When CoCl2 + SiH2Cl2 → Co(SiHCl2)Cl + HCl (silylation, gas phase) is calculated with r²SCAN-D4//ωB97X-D3(BJ) (remark: not checked against measurements; a ground state's spin is unsure; an atom bridges the metal and another atom in the product), the enthalpy of reaction at 298 K is 131.7 kJ/mol.
We ran r²SCAN on r²SCAN+rVV10 geometries on a free-standing wurtzite (P6_3mc) AlN(0001) slab with 2 cation layers ((2×2) cell, F⁻(ads) on the + face, H⁺(ads) on the − face, 3 of each per 33 Å²) (remark: not checked against measurements; sensitive to the arrangement of H) and found that its E_vac(P+ face) − E_vac(P− face) is 3.09 eV.